First-principles data

We ran MACE-MPA-0 (machine-learned potential) on BaMnN$_{3}$(100) surface (Cmcm, no. 63) (8.3 Å thick layer) and found that its surface energy is 0.8 J/m².
We ran HISS on NaAuO$_{2}$(100) surface (Cmcm, no. 63) (7.2 Å thick layer) and found that its calculated band gap is 3.5 eV.